First-principles data

A zirconium dopant on a hafnium site paired with a sulfur dopant on an oxygen site in m-HfO2 (charge +1, spin 1/2, on the O site with 3 Hf at a mean 2.08 Å, about C1 symmetry, nucleus: Hf with 6 O at 2.05 to 2.25 Å and 1 S at 2.43 Å, 2.43 Å from the atom with the most spin) was studied in DD-PBE0 on HSE06 geometries (remark: this charge is never the stable one; the isotropic part lacks core polarization), where its isotropic component of the ¹⁷⁷Hf hyperfine tensor equals 8.71 MHz and its dipolar ¹⁷⁷Hf hyperfine coupling constant T (A∥ = a_iso + 2T) equals 3.16 MHz. Within HSE, a tungsten dopant on a hafnium site paired with a gallium dopant on a hafnium site in ordered Hf0.5Zr0.5O2 in Pc (polar orthorhombic phase, Hf and Zr in alternate (001) planes, charge -1, spin 1, about C1 symmetry, nucleus: W with 7 O at 1.99 to 2.30 Å, part of the defect and with the most spin) (remark: transition-metal guests' couplings missed their lab check; much of the isotropic part may be the PAW potential's error; the PAW potential made test molecules' isotropic parts too large; the orbital term is left out, and may be large; the isotropic part lacks core polarization; in a test radical the isotropic part was over 25% off the all-electron value) is found to have a ¹⁸³W isotropic hyperfine coupling constant of -183 MHz. amorphous indium zinc oxide (2:1 In:Zn) with one O replaced by Cl was studied in HISS (remark: a learned potential made the glass; not checked against measurements; only 4 of 8 sites gave a value; a lower hop is often missed; one hop doesn't show how mobile it is; the sites that gave a value needn't be typical), where its site-to-site standard deviation of the lowest single-hop migration barrier of Cl in charge state +1 equals 1.13 eV. A Ga atom (bonded to 4 O at 1.80 to 1.88 Å) in amorphous phase of In-Ga-Zn-O with 3:2:1 cation stoichiometry (pristine structure from quench run 6) was studied in LAK on r2SCAN geometries (remark: such values missed their lab check; a learned potential made the glass), where its ⁷¹Ga quadrupolar coupling constant C_Q equals -18.5 MHz.